Simulation summary

formula, case, method, remark, result
gaseous ZnEt2(py)⁺, "doublet, cation of: diethyl(pyridine)zinc", ωB97X-D3(BJ), -, distance from the Zn centre to the nearest ligand C atom 1.964 Å; maximum Zn–C distance (central atom to ligand) 2.258 Å; internuclear separation R(Zn–N) 2.000 Å; C–Zn–C angle 106 °; min ∠C-Zn-N 108 °; maximum C–Zn–N valence angle 146 °
gaseous [Zn(vinyl)2]2, -, PBE0-D3(BJ), -, "shortest Zn-C distance, centre to ligand 1.919 Å; r_max(Zn–C), central atom to ligand 1.953 Å; IAO atomic charge at the Zn center 1.24 e; Bader partial charge on the Zn centre 0.88 e; internuclear distance between the central atoms 3.006 Å"
gaseous Zn(EtCp)2⁻, "doublet, rearranged, anion of: bis(ethylcyclopentadienyl)zinc", ωB97X-D3(BJ), -, minimum internuclear distance r_min(Zn–C) 2.166 Å
gaseous Zn(MeCp)⁻, "singlet, rearranged, anion of: (methylcyclopentadienyl)zinc", ωB97X-D3(BJ), -, minimum internuclear distance r_min(Zn–C) 2.751 Å
gaseous ZnEt2(thf)⁻, "doublet, in loosely held pieces, anion of: diethyl(tetrahydrofuran)zinc", ωB97X-D3(BJ), the ion is at best metastable, minimum internuclear distance r_min(Zn–C) 2.033 Å; internuclear separation R(Zn–O) 4.875 Å
gaseous ZnEt2(NHMe2)⁺, "doublet, cation of: (dimethylamine)diethylzinc", ωB97X-D3(BJ), -, distance from the Zn centre to the nearest ligand C atom 1.962 Å; maximum Zn–C distance (central atom to ligand) 2.271 Å; internuclear separation R(Zn–N) 2.031 Å; C–Zn–C angle 107 °; min ∠C-Zn-N 104 °; maximum C–Zn–N valence angle 149 °
gaseous ZnMe2(py)⁺, "doublet, cation of: dimethyl(pyridine)zinc", ωB97X-D3(BJ), -, distance from the Zn centre to the nearest ligand C atom 1.953 Å; maximum Zn–C distance (central atom to ligand) 2.242 Å; internuclear separation R(Zn–N) 1.986 Å; C–Zn–C angle 102 °; min ∠C-Zn-N 108 °; maximum C–Zn–N valence angle 150 °
gaseous [ZnPh2]2, -, PBE0-D3(BJ), -, "shortest Zn-C distance, centre to ligand 1.921 Å; r_max(Zn–C), central atom to ligand 1.938 Å; IAO atomic charge at the Zn center 1.21 e; Bader partial charge on the Zn centre 0.88 e; internuclear distance between the central atoms 3.411 Å"
gaseous ZnMe(dmp), dmp: 3-dimethylaminopropyl, PBE0-D3(BJ), -, "shortest Zn-C distance, centre to ligand 1.945 Å; r_max(Zn–C), central atom to ligand 1.965 Å; Zn-N internuclear separation (center-ligand) 2.345 Å; IAO atomic charge at the Zn center 1.21 e; Bader partial charge on the Zn centre 0.84 e"
gaseous ZnEt(vinyl), name: ethyl(vinyl)zinc, ωB97X-D3(BJ), -, distance from the Zn centre to the nearest ligand C atom 1.934 Å; maximum Zn–C distance (central atom to ligand) 1.950 Å; C–Zn–C angle 179 °
gaseous ZnCp2, -, PBE0-D3(BJ), -, "shortest Zn-C distance, centre to ligand 1.977 Å; r_max(Zn–C), central atom to ligand 3.293 Å; IAO atomic charge at the Zn center 1.47 e; Bader partial charge on the Zn centre 0.96 e"
gaseous ZnMe(CH2SiMe3)⁺, "doublet, cation of: methyl(trimethylsilylmethyl)zinc", ωB97X-D3(BJ), -, distance from the Zn centre to the nearest ligand C atom 1.937 Å; maximum Zn–C distance (central atom to ligand) 2.081 Å; C–Zn–C angle 170 °
gaseous Zn(MeCp)2⁻, "doublet, rearranged, anion of: bis(methylcyclopentadienyl)zinc", ωB97X-D3(BJ), -, minimum internuclear distance r_min(Zn–C) 2.189 Å
gaseous ZnEtPh⁺, "doublet, cation of: ethyl(phenyl)zinc", ωB97X-D3(BJ), -, distance from the Zn centre to the nearest ligand C atom 1.939 Å; maximum Zn–C distance (central atom to ligand) 2.143 Å; C–Zn–C angle 179 °
gaseous ZnMe2(NHMe2)⁺, "doublet, cation of: (dimethylamine)dimethylzinc", ωB97X-D3(BJ), -, distance from the Zn centre to the nearest ligand C atom 1.952 Å; maximum Zn–C distance (central atom to ligand) 2.253 Å; internuclear separation R(Zn–N) 2.018 Å; C–Zn–C angle 102 °; min ∠C-Zn-N 106 °; maximum C–Zn–N valence angle 152 °
gaseous ZnMe(tBu)⁻, "doublet, anion of: (tert-butyl)(methyl)zinc", ωB97X-D3(BJ), more diffuse functions might bind the anion more; the ion is at best metastable, distance from the Zn centre to the nearest ligand C atom 2.023 Å; maximum Zn–C distance (central atom to ligand) 2.054 Å; C–Zn–C angle 130 °
gaseous ZnMe(CH2Ph)⁻, "doublet, anion of: (benzyl)(methyl)zinc", ωB97X-D3(BJ), the ion is at best metastable, distance from the Zn centre to the nearest ligand C atom 2.024 Å; maximum Zn–C distance (central atom to ligand) 2.080 Å; C–Zn–C angle 126 °
gaseous ZnEt(tBu), name: (tert-butyl)(ethyl)zinc, ωB97X-D3(BJ), -, distance from the Zn centre to the nearest ligand C atom 1.956 Å; maximum Zn–C distance (central atom to ligand) 1.972 Å; C–Zn–C angle 180 °